4H-silicon carbide, (0001) biaxial strain, ε = -2.4%; PET-OMat-S (machine-learned potential); strain energy 23.11 meV per atom; mean in-plane stress (negative in compression) -15.34 GPa
Ca2InGaN2 (P4mm); r²SCAN+SOC; enthalpy of formation -0.8 eV per atom
VGa intermetallic (Cmcm, #63); r2SCAN; length of lattice vector a 2.693 Å; cell length b 10.04 Å; unit cell dimension c 4.116 Å; calculated density 7.200 g/cc; average nearest-neighbor distance 2.528 Å; shortest bond length from V to its first coordination sphere 2.528 Å
InB$_3$N$_4$ (P$\bar{4}$3m, #215); r2SCAN (remark: without LO-TO splitting); ω$_{max}$(Γ) 1016 cm^-1